Simulation summary

Nb5CN4 (R-3m), at 15 GPa / HSE06 / average DOS within approximately ±0.2 eV of the Fermi level: 0.370 states/eV per atom
cubic perovskite SrSiO3, -1% equibiaxial strain in (001) / r2SCAN / total energy per atom referenced to zero strain: 2.435 meV per atom / mean biaxial stress (tension positive): -3.814 GPa
triclinic Sn2AuCuCa (P1) / r2SCAN / E_f: -0.4 eV atom⁻¹
monoclinic Al2B6P2Sb5As (Cm) / PET-OMAD-S (machine-learned potential) / E_f: 0.3 eV atom⁻¹